Computed values

When Dy3S2Cl5 (Pnma) is calculated with DFT (r2SCAN), the electron effective mass is 2.50 m0.
We ran DFT (r2SCAN) on NbCuGaAl (Pmmm) and found that its second-order elastic constant C11 is 265 GPa, its second-order elastic constant C12 is 104 GPa, its second-order elastic constant C13 is 89.6 GPa, its second-order elastic constant C22 is 261 GPa, its second-order elastic constant C23 is 95.1 GPa and its second-order elastic constant C33 is 257 GPa.
We ran DFT (r2SCAN) on LaAgIn3 (I4mm) and found that its nearest-neighbour Ag–In distance is 2.64 Å and its nearest-neighbour La–In distance is 3.45 Å.
We ran DFT (r2SCAN) on ZnGeO3 (Amm2) and found that its heat of formation is -1.69 eV atom⁻¹.